According to r2SCAN+rVV10 shifted to the HSE06 gap, Cs<sub>3</sub>Pr<sub>2</sub>ScSe<sub>6</sub> (space group C2/m) has a static refractive index n(0) of 2.33, a clamped-ion dielectric permittivity ε(∞) of 5.43, a n at 589 nm of 2.51, a zero-frequency electronic birefringence Δn(0) of 0.102, a birefringence Δn at 589 nm of 0.154 and an absorption threshold for vertical transitions at α = 1 μm⁻¹ of 3.05 eV.
According to r2SCAN+rVV10 shifted to the HSE06 gap, C<sub>4</sub>H<sub>3</sub>Br<sub>3</sub>N<sub>2</sub> (space group P-1) has a static refractive index n(0) of 1.80, a clamped-ion dielectric permittivity ε(∞) of 3.22, a n at 589 nm of 1.83, a zero-frequency electronic birefringence Δn(0) of 0.205, a birefringence Δn at 589 nm of 0.220 and an Abbe value of 33.
According to r2SCAN+rVV10 shifted to the HSE06 gap, C<sub>20</sub>H<sub>10</sub>O<sub>2</sub> (space group C2/c) has a static refractive index n(0) of 2.06, a clamped-ion dielectric permittivity ε(∞) of 4.23, a n at 589 nm of 2.30, a zero-frequency electronic birefringence Δn(0) of 0.332, a birefringence Δn at 589 nm of 0.286 and an absorption threshold for vertical transitions at α = 1 μm⁻¹ of 2.55 eV.
According to r2SCAN shifted to the HSE06 gap, Sr<sub>2</sub>Zn<sub>2</sub>O<sub>2</sub>SeS (space group P3m1) has a static refractive index n(0) of 2.12, a clamped-ion dielectric permittivity ε(∞) of 4.50, a n at 589 nm of 2.20, a zero-frequency electronic birefringence Δn(0) of 0.149, a birefringence Δn at 589 nm of 0.184 and an Abbe value of 18.
According to r2SCAN+U shifted to the HSE06 gap, Mg<sub>5</sub>CoO<sub>6</sub> (space group C2/m) has a static refractive index n(0) of 1.75, a clamped-ion dielectric permittivity ε(∞) of 3.06, a n at 589 nm of 1.77, a zero-frequency electronic birefringence Δn(0) of 0.003, a birefringence Δn at 589 nm of 0.003 and an Abbe value of 56.
At the r2SCAN+U+rVV10 shifted to the HSE06 gap level, RbCaCrCl<sub>6</sub> (space group P-31c) shows a static refractive index n(0) of 1.67, a clamped-ion dielectric permittivity ε(∞) of 2.80, a n at 589 nm of 1.70, a zero-frequency electronic birefringence Δn(0) of 0.014, a birefringence Δn at 589 nm of 0.016 and an Abbe value of 30.
At the r2SCAN shifted to the HSE06 gap with spin–orbit coupling level, Cs<sub>2</sub>BiCuBr<sub>6</sub> (space group Fm-3m) shows a static refractive index n(0) of 2.39, a clamped-ion dielectric permittivity ε(∞) of 5.71, a n at 589 nm of 3.01, an absorption threshold for vertical transitions at α = 1 μm⁻¹ of 2.19 eV, a theoretical absorption onset energy minus bandgap of 0.72 eV and an absorption threshold for vertical transitions at α = 10 μm⁻¹ of 2.41 eV.
According to r2SCAN shifted to the HSE06 gap, Sr2CuO2(CO3) (space group I-42m) has a static refractive index n(0) of 1.93, a clamped-ion dielectric permittivity ε(∞) of 3.72, a n at 589 nm of 2.02, a zero-frequency electronic birefringence Δn(0) of 0.270, a birefringence Δn at 589 nm of 0.375 and an Abbe value of 12.
At the r2SCAN+rVV10 shifted to the HSE06 gap level, C<sub>18</sub>H<sub>6</sub>Br<sub>2</sub>N<sub>2</sub>O<sub>2</sub> (space group P2<sub>1</sub>/c) shows a static refractive index n(0) of 2.09, a clamped-ion dielectric permittivity ε(∞) of 4.37, a n at 589 nm of 2.27, a zero-frequency electronic birefringence Δn(0) of 0.470, a birefringence Δn at 589 nm of 0.611 and an absorption threshold for vertical transitions at α = 1 μm⁻¹ of 1.93 eV.
According to r2SCAN shifted to the HSE06 gap, Li<sub>2</sub>Mg<sub>3</sub>NpS<sub>6</sub> (space group C2/m) has a static refractive index n(0) of 2.28, a clamped-ion dielectric permittivity ε(∞) of 5.22, a n at 589 nm of 2.39, a zero-frequency electronic birefringence Δn(0) of 0.046, a birefringence Δn at 589 nm of 0.058 and an Abbe value of 16.
According to r2SCAN+rVV10 shifted to the HSE06 gap, S<sub>2</sub>O<sub>6</sub>I<sub>2</sub>F<sub>2</sub> (space group P2<sub>1</sub>2<sub>1</sub>2<sub>1</sub>) has a static refractive index n(0) of 1.87, a clamped-ion dielectric permittivity ε(∞) of 3.48, a n at 589 nm of 1.94, a zero-frequency electronic birefringence Δn(0) of 0.122, a birefringence Δn at 589 nm of 0.144 and an Abbe value of 16.
According to r2SCAN+U+rVV10 shifted to the HSE06 gap, KPb2CrBr8 (space group P2/m) has a static refractive index n(0) of 2.11, a clamped-ion dielectric permittivity ε(∞) of 4.44, a n at 589 nm of 2.27, a zero-frequency electronic birefringence Δn(0) of 0.040, a birefringence Δn at 589 nm of 0.108 and an absorption threshold for vertical transitions at α = 1 μm⁻¹ of 2.45 eV.
According to r2SCAN+rVV10 shifted to the HSE06 gap, Tl<sub>5</sub>SbSe<sub>4</sub> (space group C2/m) has a static refractive index n(0) of 4.01, a clamped-ion dielectric permittivity ε(∞) of 16.1, a n at 589 nm of 5.03, a zero-frequency electronic birefringence Δn(0) of 0.058, a birefringence Δn at 589 nm of 1.239 and an absorption threshold for vertical transitions at α = 1 μm⁻¹ of 0.61 eV.
At the r2SCAN+rVV10 shifted to the HSE06 gap level, KYP<sub>2</sub>Se<sub>6</sub> (space group P2<sub>1</sub>2<sub>1</sub>2<sub>1</sub>) shows a static refractive index n(0) of 2.52, a clamped-ion dielectric permittivity ε(∞) of 6.37, a n at 589 nm of 2.72, a zero-frequency electronic birefringence Δn(0) of 0.073, a birefringence Δn at 589 nm of 0.073 and an Abbe value of 9.1.
At the r2SCAN+rVV10 shifted to the HSE06 gap level, C18H20O8P2Pb (space group C2) shows a static refractive index n(0) of 1.75, a clamped-ion dielectric permittivity ε(∞) of 3.07, a n at 589 nm of 1.79, a zero-frequency electronic birefringence Δn(0) of 0.114, a birefringence Δn at 589 nm of 0.129 and an Abbe value of 30.
At the r2SCAN shifted to the HSE06 gap with spin–orbit coupling level, TaO<sub>2</sub>At (space group Cmcm) shows a static refractive index n(0) of 2.76, a clamped-ion dielectric permittivity ε(∞) of 7.64, a n at 589 nm of 2.76, a zero-frequency electronic birefringence Δn(0) of 0.027, a birefringence Δn at 589 nm of 0.226 and an absorption threshold for vertical transitions at α = 1 μm⁻¹ of 1.28 eV.
At the r2SCAN shifted to the HSE06 gap level, Na<sub>3</sub>Sc<sub>3</sub>PuS<sub>8</sub> (space group R-3m) shows a static refractive index n(0) of 2.34, a clamped-ion dielectric permittivity ε(∞) of 5.46, a n at 589 nm of 2.58, a zero-frequency electronic birefringence Δn(0) of 0.282, a birefringence Δn at 589 nm of 0.493 and an absorption threshold for vertical transitions at α = 1 μm⁻¹ of 2.22 eV.
According to r2SCAN+rVV10 shifted to the HSE06 gap, ordered Mg<sub>0.8</sub>Zn<sub>0.2</sub>Se (space group R3m) has a static refractive index n(0) of 2.15, a clamped-ion dielectric permittivity ε(∞) of 4.64, a n at 589 nm of 2.25, a zero-frequency electronic birefringence Δn(0) of 0.014, a birefringence Δn at 589 nm of 0.024 and an Abbe value of 15.
According to r2SCAN shifted to the HSE06 gap, NaTiGe(PO4)3 (space group R-3) has a static refractive index n(0) of 1.73, a clamped-ion dielectric permittivity ε(∞) of 2.98, a n at 589 nm of 1.76, a zero-frequency electronic birefringence Δn(0) of 0.015, a birefringence Δn at 589 nm of 0.015 and an Abbe value of 33.
At the r2SCAN shifted to the HSE06 gap with spin–orbit coupling level, Rb<sub>2</sub>HgTe (space group Fm-3m) shows a static refractive index n(0) of 2.46, a clamped-ion dielectric permittivity ε(∞) of 6.07, a n at 589 nm of 3.15, an absorption threshold for vertical transitions at α = 1 μm⁻¹ of 2.22 eV, a theoretical absorption onset energy minus bandgap of 0.00 eV and an absorption threshold for vertical transitions at α = 10 μm⁻¹ of 2.39 eV.
At the r2SCAN shifted to the HSE06 gap with spin–orbit coupling level, Li<sub>2</sub>CaPuO<sub>6</sub> (space group R-3) shows a static refractive index n(0) of 2.21, a clamped-ion dielectric permittivity ε(∞) of 4.88, a n at 589 nm of 2.94, a zero-frequency electronic birefringence Δn(0) of 0.221, a birefringence Δn at 589 nm of 0.896 and an absorption threshold for vertical transitions at α = 1 μm⁻¹ of 2.24 eV.
At the r2SCAN+U shifted to the HSE06 gap level, RbFe(SO4)2 (space group C2/m) shows a static refractive index n(0) of 1.67, a clamped-ion dielectric permittivity ε(∞) of 2.78, a n at 589 nm of 1.71, a zero-frequency electronic birefringence Δn(0) of 0.011, a birefringence Δn at 589 nm of 0.020 and an Abbe value of 20.
At the r2SCAN+rVV10 shifted to the HSE06 gap level, CsOsH2Br8 (space group P-1) shows a static refractive index n(0) of 2.29, a clamped-ion dielectric permittivity ε(∞) of 5.25, a n at 589 nm of 2.55, a zero-frequency electronic birefringence Δn(0) of 0.227, a birefringence Δn at 589 nm of 0.715 and an absorption threshold for vertical transitions at α = 1 μm⁻¹ of 1.67 eV.
According to r2SCAN shifted to the HSE06 gap, YSiF<sub>7</sub> (space group P2<sub>1</sub>/c) has a static refractive index n(0) of 1.43, a clamped-ion dielectric permittivity ε(∞) of 2.06, a n at 589 nm of 1.44, a zero-frequency electronic birefringence Δn(0) of 0.016, a birefringence Δn at 589 nm of 0.017 and an Abbe value of 120.